DFT results

Calculations on La_Hf-H_i in polar orthorhombic hafnium(IV) oxide (space group Pca2_1, #29) (charge +1, spin 1/2, about C1 symmetry, nucleus: H with 1 O at 0.97 Å, 2 Hf at 2.40 to 2.43 Å and 1 La at 2.87 Å, part of the defect, 3.94 Å from the atom with the most spin) with r2SCAN on HSE06 geometries (remark: a lower, rearranged state exists; the electron may be partly the host's own) yield an isotropic ¹H hyperfine coupling a of -0.31 MHz, an axial ¹H hyperfine coupling b (A∥ = a + 2b) of 0.83 MHz and a net spin on the atom (in its Voronoi cell) of 0.000 electrons.

Calculations on H_i-H_i in boron nitride (space group F-43m, #216) (charge +1, spin 1/2, about C3v symmetry, nucleus: H with 1 N at 0.98 Å and 1 B at 1.42 Å, part of the defect, 2.73 Å from the atom with the most spin) with DD-PBE0 on HSE06 geometries (remark: this charge is never the stable one) yield an isotropic ¹H hyperfine coupling a of -9.98 MHz, an axial ¹H hyperfine coupling b (A∥ = a + 2b) of 11.1 MHz and a net spin on the atom (in its Voronoi cell) of 0.015 electrons.

With DD-PBE0 on HSE06 geometries, we obtain for Ti_Si-H_i in 4H-carborundum (4H polytype, charge 0, spin 1/2, on the quasi-cubic site of Si, about Cs symmetry, nucleus: H with 1 C at 1.12 Å and 1 Ti at 1.78 Å, part of the defect, 1.78 Å from the atom with the most spin) (remark: this charge is never the stable one) an isotropic ¹H hyperfine coupling a of 4.50 MHz, an axial ¹H hyperfine coupling b (A∥ = a + 2b) of 14.5 MHz and a net spin on the atom (in its Voronoi cell) of 0.053 electrons.

With DD-PBE0 on HSE06 geometries, we obtain for V_Ge-H_i in alpha-quartz germanium(IV) oxide (charge 0, spin 1/2, about C1 symmetry, nucleus: H with 1 O at 0.97 Å, part of the defect, 2.2 Å from the atom with the most spin) an isotropic ¹H hyperfine coupling a of 0.43 MHz, an axial ¹H hyperfine coupling b (A∥ = a + 2b) of 6.08 MHz and a net spin on the atom (in its Voronoi cell) of -0.001 electrons.

Calculations on Nb_Zr-H_i in monoclinic zirconium(IV) oxide (space group P2_1/c, #14) (charge -1, spin 1/2, about C1 symmetry, nucleus: H with 1 Nb at 1.77 Å and 1 Zr at 2.25 Å, part of the defect, 1.77 Å from the atom with the most spin) with DD-PBE0 on HSE06 geometries yield an isotropic ¹H hyperfine coupling a of -39.1 MHz, an axial ¹H hyperfine coupling b (A∥ = a + 2b) of 8.77 MHz and a net spin on the atom (in its Voronoi cell) of -0.004 electrons.

Calculations on Ca_Y-H_i in C-type yttrium sesquioxide (charge -1, spin 1/2, on the Y site with 6 O at a mean 2.28 Å, about C1 symmetry, nucleus: H with 1 O at 2.09 Å and 4 Y at 2.32 to 2.58 Å, part of the defect and with the most spin) with HSE06 (remark: this charge is never the stable one) yield an isotropic ¹H hyperfine coupling a of 1047 MHz, an axial ¹H hyperfine coupling b (A∥ = a + 2b) of -1.72 MHz, a net spin on the atom (in its Voronoi cell) of 0.579 electrons and a net s spin on the atom (in its PAW sphere) of 0.279 electrons.

Calculations on Y_Hf-H_i in hafnium zirconate (space group Pc, #7) (polar orthorhombic phase, Hf and Zr in alternate (001) planes, charge +1, spin 1/2, about C1 symmetry, nucleus: H with 1 O at 0.97 Å, 1 Hf at 2.42 Å, 1 Zr at 2.42 Å and 1 Y at 2.74 Å, part of the defect, 2.97 Å from the atom with the most spin) with HSE06 yield an isotropic ¹H hyperfine coupling a of -0.03 MHz, an axial ¹H hyperfine coupling b (A∥ = a + 2b) of 2.44 MHz and a net spin on the atom (in its Voronoi cell) of -0.002 electrons.

Calculations on Mg_C-H_i in carbon (space group Fd-3m, #227) (charge +1, spin 1, about C3v symmetry, nucleus: H with 1 C at 1.01 Å and 1 Mg at 1.58 Å, part of the defect, 2.22 Å from the atom with the most spin) with PBEsol on HSE06 geometries yield an isotropic ¹H hyperfine coupling a of 0.23 MHz, an axial ¹H hyperfine coupling b (A∥ = a + 2b) of 0.19 MHz and a net spin on the atom (in its Voronoi cell) of 0.042 electrons.